| compound | symmetry | system | theory | work function [eV] |
|---|---|---|---|---|
| yttrium rhodium silicide (YRh₂Si) | P6₃/mmc | (101̄0) slab | r2SCAN | 3.75 |